{"compound": "CdZn2Te3", "space_group": "I-4m2", "method": "PBEsol", "calculated minimum direct energy gap [eV]": 0.946}
{"compound": "Zn3CdO4", "space_group": "P-43m", "method": "AM05", "incompressibility [GPa]": 159}
{"compound": "Cu3CdAl8", "space_group": "Cmmm", "system": "Ag substitutional on Cu (site 2 of 2), on 1 of 6 sublattice sites", "method": "PBEsol", "unit cell dimension a [Å]": 8.219, "b-axis length [Å]": 12.11, "lattice parameter c [Å]": 4.102, "average distance from the dopant site to its 8 nearest neighbors [Å]": 2.597, "relative variation of the volume per atom [%]": 1.931}
{"compound": "(100) In3PAs2 surface", "space_group": "I-4m2", "system": "film thickness 8.5 Å", "method": "PBEsol+D3(BJ)", "remark": "doubtful: it includes the strain energy of another functional's geometry", "surface energy γ [J m-2]": 0.82}
{"compound": "TiNbO4", "space_group": "Imm2", "system": "(100) surface, 5.9 Å film", "method": "PBEsol", "surface energy γ [J m-2]": 0.43}
{"compound": "(110) Heusler TiFe2Sn surface", "space_group": "Fm-3m", "system": "film thickness 8.4 Å", "method": "r²SCAN", "remark": "doubtful", "vacuum work function [eV]": 4.39}
{"compound": "Sn (elemental tin)", "system": "(110)-oriented film, t ≈ 12 Å, outermost Sn atoms replaced with In", "method": "WC", "electronic DOS in a window of about ±0.2 eV centered on the Fermi energy [states/eV per atom]": 0.641}
{"compound": "Ga2SeS", "space_group": "P63mc", "system": "two-dimensional crystal, number of layers: 4", "method": "PBE+D3(BJ)", "remark": "doubtful", "IP [eV]": 5.89}